KAuThTe₃ (Cmcm, no. 63) was studied in r2SCAN+rVV10, where its per-atom electron population of the occupied K(3p) states equals 6.0, its band center ε_3p − E_VBM of occupied K states equals -14.18 eV, its per-atom electron population of the occupied Au(5d) states equals 9.7, its band center ε_5d − E_VBM of occupied Au states equals -4.03 eV, its per-atom electron population of the occupied Th(6d) states equals 2.5 and its per-atom electron population of the occupied Th(5f) states equals 0.6.
Within r2SCAN+U, Sr₄Ti₄O₁₁ (Amm2, no. 38) is found to have a per-atom electron population of the occupied Ti(3d) states of 2.1, an E_F-referenced center of mass of the occupied Ti 3d partial DOS of -5.54 eV, a per-atom electron population of the occupied O(2p) states of 5.1 and an E_F-referenced center of mass of the occupied O 2p partial DOS of -5.29 eV.
MnFeAs (P-62m) was studied in r2SCAN meta-GGA, where its per-atom electron population of the occupied Mn(3d) states equals 5.6, its E_F-referenced center of mass of the occupied Mn 3d partial DOS equals -3.08 eV, its per-atom electron population of the occupied Fe(3d) states equals 6.8, its E_F-referenced center of mass of the occupied Fe 3d partial DOS equals -2.69 eV, its per-atom electron population of the occupied As(4s) states equals 1.6 and its E_F-referenced center of mass of the occupied As 4s partial DOS equals -12.58 eV.
Within r2SCAN meta-GGA, MgRhSb (F-43m) is found to have a per-atom electron population of the occupied Rh(4d) states of 8.7, an E_F-referenced center of mass of the occupied Rh 4d partial DOS of -2.43 eV, a per-atom electron population of the occupied Sb(5s) states of 1.7, an E_F-referenced center of mass of the occupied Sb 5s partial DOS of -9.94 eV, a per-atom electron population of the occupied Sb(5p) states of 3.7 and an E_F-referenced center of mass of the occupied Sb 5p partial DOS of -3.54 eV.
Within r2SCAN meta-GGA, Ti₄NbIn₅ (P4/mmm, no. 123) is found to have a per-atom electron population of the occupied Ti(3d) states of 2.9, an E_F-referenced center of mass of the occupied Ti 3d partial DOS of -1.19 eV, a per-atom electron population of the occupied Nb(4d) states of 4.3, an E_F-referenced center of mass of the occupied Nb 4d partial DOS of -2.10 eV, a per-atom electron population of the occupied In(5s) states of 1.1 and an E_F-referenced center of mass of the occupied In 5s partial DOS of -6.35 eV.
Nb₉MoO₂₅ (C2, no. 5) was studied in r2SCAN+U, where its per-atom electron population of the occupied Nb(4d) states equals 2.5, its E_F-referenced center of mass of the occupied Nb 4d partial DOS equals -6.28 eV, its per-atom electron population of the occupied Mo(4d) states equals 3.3, its E_F-referenced center of mass of the occupied Mo 4d partial DOS equals -6.79 eV, its per-atom electron population of the occupied O(2p) states equals 4.8 and its E_F-referenced center of mass of the occupied O 2p partial DOS equals -5.10 eV.
Tl₂PbGeCl₆ (C2/m, no. 12) was studied in r2SCAN+rVV10, where its per-atom electron population of the occupied Ge(4s) states equals 1.9, its band center ε_4s − E_VBM of occupied Ge states equals -6.40 eV, its per-atom electron population of the occupied Ge(4p) states equals 1.5, its per-atom electron population of the occupied Cl(3p) states equals 5.4 and its band center ε_3p − E_VBM of occupied Cl states equals -3.27 eV.
Within r2SCAN meta-GGA, RuPtGaAl (F4̄3m, no. 216) is found to have a per-atom electron population of the occupied Ru(4d) states of 7.7, an E_F-referenced center of mass of the occupied Ru 4d partial DOS of -2.94 eV, a per-atom electron population of the occupied Pt(5d) states of 9.0, an E_F-referenced center of mass of the occupied Pt 5d partial DOS of -5.08 eV, a per-atom electron population of the occupied Ga(4s) states of 0.9 and an E_F-referenced center of mass of the occupied Ga 4s partial DOS of -8.94 eV.
CaHf2TeO8 (Cmmm) was studied in r2SCAN meta-GGA, where its per-atom electron population of the occupied O(2p) states equals 5.0 and its band center ε_2p − E_VBM of occupied O states equals -2.36 eV.
Within r2SCAN+U, CoMnAsO₆ (C2/c, no. 15) is found to have a per-atom electron population of the occupied As(4p) states of 1.1, a band center ε_4p − E_VBM of occupied As states of -5.79 eV, a per-atom electron population of the occupied O(2p) states of 5.0 and a band center ε_2p − E_VBM of occupied O states of -3.08 eV.
BaAg₂Bi₂ (P2₁/m, no. 11) was studied in r2SCAN+rVV10, where its per-atom electron population of the occupied Bi(6p) states equals 4.0 and its E_F-referenced center of mass of the occupied Bi 6p partial DOS equals -2.45 eV.
rubidium hexahydroxostannate (R3̄, no. 148) was studied in r2SCAN meta-GGA, where its per-atom electron population of the occupied Rb(4p) states equals 6.0, its band center ε_4p − E_VBM of occupied Rb states equals -8.14 eV, its per-atom electron population of the occupied Sn(5s) states equals 0.7, its band center ε_5s − E_VBM of occupied Sn states equals -6.19 eV, its per-atom electron population of the occupied Sn(5p) states equals 1.0 and its band center ε_5p − E_VBM of occupied Sn states equals -3.62 eV.
Zr₃Ni₆Ga₂ (Im3̄m, no. 229) was studied in r2SCAN meta-GGA, where its per-atom electron population of the occupied Zr(4d) states equals 3.1, its E_F-referenced center of mass of the occupied Zr 4d partial DOS equals -2.31 eV, its per-atom electron population of the occupied Ni(3d) states equals 8.8, its E_F-referenced center of mass of the occupied Ni 3d partial DOS equals -2.29 eV, its per-atom electron population of the occupied Ga(4s) states equals 1.2 and its E_F-referenced center of mass of the occupied Ga 4s partial DOS equals -7.56 eV.
Tb6OsI10 (P-1) was studied in r2SCAN+rVV10, where its per-atom electron population of the occupied Tb(5d) states equals 2.1, its per-atom electron population of the occupied Os(5d) states equals 7.0, its band center ε_5d − E_VBM of occupied Os states equals -2.26 eV, its per-atom electron population of the occupied I(5p) states equals 5.3 and its band center ε_5p − E_VBM of occupied I states equals -4.12 eV.
Within r2SCAN meta-GGA, La₃RhPd₂Sn₃ (P6̄2m, no. 189) is found to have a per-atom electron population of the occupied La(5d) states of 2.1, an E_F-referenced center of mass of the occupied La 5d partial DOS of -2.29 eV, a per-atom electron population of the occupied La(4f) states of 0.2, an E_F-referenced center of mass of the occupied La 4f partial DOS of -1.73 eV, a per-atom electron population of the occupied Rh(4d) states of 8.4 and an E_F-referenced center of mass of the occupied Rh 4d partial DOS of -2.28 eV.
ZrNi₉Zn₂ (R3̄m, no. 166) was studied in r2SCAN meta-GGA, where its per-atom electron population of the occupied Zr(4d) states equals 3.1, its E_F-referenced center of mass of the occupied Zr 4d partial DOS equals -2.93 eV, its per-atom electron population of the occupied Ni(3d) states equals 8.9, its E_F-referenced center of mass of the occupied Ni 3d partial DOS equals -2.11 eV, its per-atom electron population of the occupied Zn(3d) states equals 10 and its E_F-referenced center of mass of the occupied Zn 3d partial DOS equals -7.29 eV.
Within r2SCAN meta-GGA, MnRhGe (P6₃/mmc, no. 194) is found to have a per-atom electron population of the occupied Mn(3d) states of 5.6, an E_F-referenced center of mass of the occupied Mn 3d partial DOS of -3.23 eV, a per-atom electron population of the occupied Rh(4d) states of 8.5, an E_F-referenced center of mass of the occupied Rh 4d partial DOS of -3.06 eV, a per-atom electron population of the occupied Ge(4s) states of 1.4 and an E_F-referenced center of mass of the occupied Ge 4s partial DOS of -9.89 eV.
NiMn₃Am₄O₁₂ (P1̄, no. 2) was studied in r2SCAN+U, where its per-atom electron population of the occupied Am(5f) states equals 6.2, its E_F-referenced center of mass of the occupied Am 5f partial DOS equals -0.94 eV, its per-atom electron population of the occupied O(2p) states equals 4.9 and its E_F-referenced center of mass of the occupied O 2p partial DOS equals -4.32 eV.
Sr₃Pd₂Al₄ (C2/m, no. 12) was studied in r2SCAN meta-GGA, where its per-atom electron population of the occupied Pd(4d) states equals 9.5, its E_F-referenced center of mass of the occupied Pd 4d partial DOS equals -3.40 eV, its per-atom electron population of the occupied Al(3p) states equals 2.5 and its E_F-referenced center of mass of the occupied Al 3p partial DOS equals -1.93 eV.
ZrTiPd₄ (Cmcm, no. 63) was studied in r2SCAN meta-GGA, where its per-atom electron population of the occupied Zr(4d) states equals 2.9, its E_F-referenced center of mass of the occupied Zr 4d partial DOS equals -2.88 eV, its per-atom electron population of the occupied Ti(3d) states equals 2.7, its E_F-referenced center of mass of the occupied Ti 3d partial DOS equals -2.39 eV, its per-atom electron population of the occupied Pd(4d) states equals 9.2 and its E_F-referenced center of mass of the occupied Pd 4d partial DOS equals -3.72 eV.
Within r2SCAN meta-GGA, ScZn₂Ga₃ (Cmmm, no. 65) is found to have a per-atom electron population of the occupied Ga(4p) states of 2.5 and an E_F-referenced center of mass of the occupied Ga 4p partial DOS of -3.78 eV.
Within r2SCAN meta-GGA, ZnScInF6 (P312) is found to have a per-atom electron population of the occupied In(5p) states of 0.3, a band center ε_5p − E_VBM of occupied In states of -4.33 eV, a per-atom electron population of the occupied F(2p) states of 5.6 and a band center ε_2p − E_VBM of occupied F states of -4.23 eV.
Within r2SCAN meta-GGA, Ba₃Pd₈In (R3m, no. 160) is found to have a per-atom electron population of the occupied Ba(5p) states of 5.9, an E_F-referenced center of mass of the occupied Ba 5p partial DOS of -13.28 eV, a per-atom electron population of the occupied Pd(4d) states of 9.5, an E_F-referenced center of mass of the occupied Pd 4d partial DOS of -2.34 eV, a per-atom electron population of the occupied In(5s) states of 1.6 and an E_F-referenced center of mass of the occupied In 5s partial DOS of -4.63 eV.
FeRh₄Zn₂Ga (P4/mmm, no. 123) was studied in r2SCAN meta-GGA, where its per-atom electron population of the occupied Fe(3d) states equals 6.4, its E_F-referenced center of mass of the occupied Fe 3d partial DOS equals -3.72 eV, its per-atom electron population of the occupied Rh(4d) states equals 8.6, its E_F-referenced center of mass of the occupied Rh 4d partial DOS equals -2.39 eV, its per-atom electron population of the occupied Zn(3d) states equals 10 and its E_F-referenced center of mass of the occupied Zn 3d partial DOS equals -6.98 eV.
Within r2SCAN meta-GGA, stannite CuZn₂InS₄ is found to have a per-atom electron population of the occupied Cu(3d) states of 9.8, a band center ε_3d − E_VBM of occupied Cu states of -1.30 eV, a per-atom electron population of the occupied Zn(3d) states of 10, a band center ε_3d − E_VBM of occupied Zn states of -7.02 eV, a per-atom electron population of the occupied In(5s) states of 1.0 and a band center ε_5s − E_VBM of occupied In states of -7.33 eV.
ZnGa₂Al₄ (P2₁/m, no. 11) was studied in r2SCAN meta-GGA, where its per-atom electron population of the occupied Al(3p) states equals 2.1 and its E_F-referenced center of mass of the occupied Al 3p partial DOS equals -4.43 eV.
Sc₂ZrRu₃Si₃ (Amm2, no. 38) was studied in r2SCAN meta-GGA, where its per-atom electron population of the occupied Sc(3d) states equals 1.9, its E_F-referenced center of mass of the occupied Sc 3d partial DOS equals -2.35 eV, its per-atom electron population of the occupied Zr(4d) states equals 3.1, its E_F-referenced center of mass of the occupied Zr 4d partial DOS equals -2.74 eV, its per-atom electron population of the occupied Ru(4d) states equals 7.4 and its E_F-referenced center of mass of the occupied Ru 4d partial DOS equals -2.69 eV.
Sc₃Pt₃Al₂ (P6₃/mcm, no. 193) was studied in r2SCAN meta-GGA, where its per-atom electron population of the occupied Sc(3d) states equals 1.8, its E_F-referenced center of mass of the occupied Sc 3d partial DOS equals -2.43 eV, its per-atom electron population of the occupied Pt(5d) states equals 9.0, its E_F-referenced center of mass of the occupied Pt 5d partial DOS equals -3.94 eV, its per-atom electron population of the occupied Al(3p) states equals 2.4 and its E_F-referenced center of mass of the occupied Al 3p partial DOS equals -3.90 eV.
HfZrIn (I4mm, no. 107) was studied in r2SCAN meta-GGA, where its per-atom electron population of the occupied Hf(5d) states equals 2.9, its E_F-referenced center of mass of the occupied Hf 5d partial DOS equals -1.68 eV, its per-atom electron population of the occupied Zr(4d) states equals 3.0, its E_F-referenced center of mass of the occupied Zr 4d partial DOS equals -1.61 eV, its per-atom electron population of the occupied In(5s) states equals 1.1 and its E_F-referenced center of mass of the occupied In 5s partial DOS equals -6.22 eV.
AcCrOSe₂ (C2/m, no. 12) was studied in r2SCAN meta-GGA, where its per-atom electron population of the occupied O(2p) states equals 4.7, its E_F-referenced center of mass of the occupied O 2p partial DOS equals -3.98 eV, its per-atom electron population of the occupied Se(4p) states equals 4.5 and its E_F-referenced center of mass of the occupied Se 4p partial DOS equals -2.93 eV.
Within r2SCAN meta-GGA, Zr₅CuPb₃ (P6₃/mcm, no. 193) is found to have a per-atom electron population of the occupied Pb(6p) states of 3.0 and an E_F-referenced center of mass of the occupied Pb 6p partial DOS of -2.52 eV.
LaYGaGe (Amm2, no. 38) was studied in r2SCAN meta-GGA, where its per-atom electron population of the occupied Ga(4s) states equals 1.1, its E_F-referenced center of mass of the occupied Ga 4s partial DOS equals -6.09 eV, its per-atom electron population of the occupied Ga(4p) states equals 2.2, its E_F-referenced center of mass of the occupied Ga 4p partial DOS equals -2.09 eV, its per-atom electron population of the occupied Ge(4s) states equals 1.3 and its E_F-referenced center of mass of the occupied Ge 4s partial DOS equals -8.52 eV.